{"compound": "Be3ZnO3Se", "space_group": "Pm", "method": "DFT-PBEsol", "mean electron effective mass [electron masses]": 0.36}
{"compound": "CuAu-ordered GaAlAs2", "space_group": "P-4m2", "system": "+3% uniaxial strain along [100]", "method": "DFT (LDA)", "mean electron effective mass [electron masses]": 0.14}
{"compound": "Zr2HfSiO8", "space_group": "Pmm2", "method": "DFT-PBEsol", "mean electron effective mass [electron masses]": 0.40}
{"compound": "AlFeBi2O6", "space_group": "R3", "system": "biaxially strained by +1.6% in the (11-20) plane", "method": "DFT-PBE", "remark": "doubtful", "mean electron effective mass [electron masses]": 7.46}